Calculated properties

triclinic MgBi4O8 (P-1) was studied in r²SCAN, where its distance to the convex hull equals 89 meV/atom, its atomization energy per atom equals 3.96 eV atom⁻¹, its mass density equals 8.29 g cm⁻³ and its DFT+SOC formation energy equals -1.235 eV atom⁻¹.